Computed values

V2Ni [Fmmm], +2% biaxial strain in the (010) plane by HSE → density of states within about 0.2 eV of the Fermi level 0.724 states/eV per atom, mean Fermi velocity 4.369 10⁵ m/s, energy relative to the unstrained cell 9.392 meV/atom, mean in-plane stress, positive in tension 5.823 GPa
pyrochlore Cd2Sb2O7 by r²SCAN (remark: without LO-TO splitting) → highest zone-center phonon frequency 831 cm⁻¹
B4P2BiSb [P-4m2, tetragonal] by WC (remark: doubtful: the gap is so narrow that the bands may be crossed or inverted) → calculated band gap 0.13 eV
CuGe2Bi3 [Imm2, orthorhombic] by GGA-PBEsol (remark: without LO-TO splitting) → highest zone-center phonon frequency 202 cm⁻¹
BiRu2Mn [Fm-3m, cubic] by SevenNet-0 (machine-learned potential) → longitudinal speed of sound in a polycrystal 4.340 km/s, transverse speed of sound in a polycrystal 1.577 km/s, elastic Debye temperature 210.7 K
V10InGa [C2/m] by r2SCAN+D3(BJ) → density of states within about 0.4 eV of the Fermi level 0.884 states/eV per atom, energy of mixing from V5In and V5Ga in the Cmmm structure 10.28 meV/atom
CsIn2 [Imma] by HSE → calculated band gap 0.00 eV
Sc2HfTe4 [Cmmm], +1% biaxial strain in the (001) plane by r²SCAN → lattice constant a 8.470 Å, lattice constant b 11.66 Å, lattice constant c 4.041 Å, density 6.477 g/cm³, mean distance to the nearest neighbour 2.920 Å, shortest distance from Te to its first shell of neighbours 2.916 Å